Simulation summary

Compound, Space group, System, Functional, Remark, Result
a-HfO2 (6.7 OH/nm²), -, "reaction C2H5* → C2H4 + H* at a full inhibitor layer of iodoethane (bound by EtI → C2H5* + I*; 1.7 per nm²), 1.19 nm² cell", optB88-vdW//r2SCAN+rVV10, r2SCAN+rVV10 missed its lab check on layers' densities and losses; one patch of a glass that a learned potential made, "reaction barrier 1.90 eV; energy change of reaction, with the products still adsorbed 0.97 eV; reaction energy ΔE, products fully separated 1.50 eV; product desorption energy 0.53 eV"
reaction Ru(Me-amd)2(CO)2* → Ru(CH3NC(CH3)NCH2)(Me-amd)(CO)2* + H* on Ru(0001) precovered with 5.0 H per nm², -, "1.59 nm² cell, Me-amd: N,N'-dimethylacetamidinate", harmonic transition-state theory on r2SCAN+rVV10//rev-vdW-DF2, "the same calculation in rev-vdW-DF2 missed its lab check on clean surfaces' barriers; the search may have missed a lower arrangement of the layer; may be too fast, as any rise to the separated fragments isn't counted", "log10 of the forward rate constant in s⁻¹ at 200 °C 7.6; log10 of the forward rate constant in s⁻¹ at 300 °C 8.7; log10 of the forward rate constant in s⁻¹ at 400 °C 9.4; base-10 logarithm of the reaction probability per incident gas molecule at 300 °C, if not blocked by the layer 0.0"
gas-phase reaction Ti(NMe2)3(acac) → Ti(NMe2)2(acac) + NMe2, -, acac: acetylacetonato, PBE0-D3(BJ), -, "reactant Ti-N distance to the leaving group 1.921 Å; sum of Wiberg-Mayer bond orders to the leaving ligand 0.98; inverse compliance constant of the breaking bond 271 N/m; sum of Bader atomic charges over the leaving ligand in the reactant -0.49 e; vertical bond dissociation energy, electronic energy only 307 kJ mol⁻¹"
Ni vacancy on Ni/Si-terminated fluorite NiSi2(110), -, ideal cut, RPBE + transition-state theory with r2SCAN vibrations, the same calculation in r2SCAN missed its lab check on pure metals' adatoms; its lowest form is Si vacancy plus Si on Ni's site; a lower path may exist; this ideal face wouldn't be stable in equilibrium, log10 of the defect diffusion coefficient along [-110] in cm²/s at 300 °C -12.4
alpha-quartz silicon(IV) oxide, P3221, "Ge_Si–B_Si pair, charge -1", r2SCAN, -, "Q_O (Bader, single atom at r = 2.9 Å from the defect centre) -1.48 e; Q_Si (Bader, single atom at r = 3.3 Å from the defect centre) 3.25 e; average Bader charge of 2 Si atoms 3.6 Å from the defect center 3.25 e; Q_O (Bader, single atom at r = 3.6 Å from the defect centre) -1.63 e; Q_Si (Bader, single atom at r = 3.8 Å from the defect centre) 3.25 e; Q_Si (Bader, single atom at r = 3.9 Å from the defect centre) 3.25 e"
gaseous InBr3(py), -, name: tribromo(pyridine)indium, ωB97M-V without VV10//ωB97X-D3(BJ), -, electric dipole moment 8.44 D
(100) crystal face of the δ form of ZnCl2, -, "reaction Zn* + N2H4(g) → Zn(N2H4)* at a top Zn atom (originally bonded to 4 Cl), 1.82 nm² cell", ωB97M-V//r2SCAN+rVV10, not checked against measurements, energy of reaction for ligand uptake -0.87 eV
amorphous TiO2 with 4.1 OH per nm², -, "tetrakis(dimethylamido)titanium adsorbed, 1.46 nm² cell", r2SCAN+rVV10, one patch of a glass that a learned potential made, "Δμz of the cell on adsorption, with z along the outward normal and positive meaning positive end outward 0.93 e Å; ZPVE contribution to the adsorption energy 0.25 eV; harmonic-limit adsorption entropy at 250 °C, 1 bar -313 J/(mol K)"
Ti(HCl)(NH2)Cl2 adsorbed on TiN(100) exposing both N and Ti atoms, -, -, r2SCAN+rVV10//rev-vdW-DF2, the same calculation in rev-vdW-DF2 missed its lab check, "E_f (vs. Ti(s), HCl(g), NH3(g), H2(g)) -6.54 eV"
a-In-Ga-O (cation ratio In:Ga = 3:1), -, "In atom (bonded to 6 O; 3.75 Å from the defect) at an O vacancy holding two H (charge 0; as two H on metals; the missing O was bonded to 2 In and 2 Ga; nearest metals Ga at 2.1 Å, In at 2.1 Å, Ga at 2.2 Å, In at 2.5 Å and Ga at 3.3 Å)", r2SCAN, "such values missed their lab check, which had only other elements; a learned potential made the glass", C_Q(¹¹⁵In) -246 MHz; EFG asymmetry parameter η 0.80
BaCuP, P63/mmc, r2SCAN structure, HSE06, "its Fermi surface is small, so slight doping could change this greatly", "ρ₀λ product along a (constant mean free path approximation) 1020 ×10⁻¹⁶ Ω m²; ρλ along the c axis at constant λ 1910 ×10⁻¹⁶ Ω m²; resistivity times electron mean free path (same λ for all states, from the directional mean of the conductivity) 1210 ×10⁻¹⁶ Ω m²"
InGaZnO4 quenched into the amorphous state at 270 K ps⁻¹, -, "O atom (neighbours Ga at 1.86 Å (which has 4 O), Zn at 1.92 Å (4 O), In at 2.22 Å (4 O); 2.57 Å from the defect) at an O vacancy holding one H (charge 0; as H on metal; the missing O was bonded to 2 In and 2 Zn; nearest metals Zn at 1.7 Å, Zn at 1.7 Å, In at 2.7 Å, Ga at 3.0 Å and In at 3.2 Å)", HSE06 on r2SCAN geometries, a learned potential made the glass; the structure isn't a minimum in HSE06; it may ionize in a larger cell; this form is never the stable one in HSE06, s-like net spin within the atom's PAW radius 0.007 electrons; on-site p spin magnetisation within the PAW radius 0.067 electrons
gas-phase reaction Ru(EtCp)2 + NH3 → Ru(EtCp)(NH2) + EtCpH, -, -, ωB97M(2)//PBE0-D3(BJ), not checked against measurements; the saddle lies below the separated products; the barrier from the reactants' complex may be much higher, "enthalpy of activation at 298 K (one step, relative to separated reactants) 235.8 kJ mol⁻¹"
gaseous Mo(cod), -, "name: (1,5-cyclooctadiene)molybdenum", ωB97X-D3(BJ), -, "q_Hirshfeld(Mo) 0.51 e; Hirshfeld charge on the 1,5-cyclooctadiene ligand -0.51 e; Hirshfeld Nα − Nβ for the Mo atom 1.95; Hirshfeld spin population on the 1,5-cyclooctadiene ligand 0.05"
"W(NtBu)2(NMe2)2 adsorbed on bare cubic TaN(100), distorted", -, "coverage 0.65 per nm², intact", r2SCAN+rVV10, "this method missed its lab check; the thin slab distorts; the surface is metastable, as it has a lower form; at best metastable, as a reacted form is lower in r2SCAN+rVV10; a bond of the surface opens", "electronic adsorption energy ΔE_ads, exothermic negative -4.83 eV"
gas-phase dissociation ZrH(NHMe)3⁺ → Zr(NHMe)3⁺ + H, -, -, ωB97M-V//ωB97X-D3(BJ), not checked against measurements, reaction energy for dissociation at 0 K 0.80 eV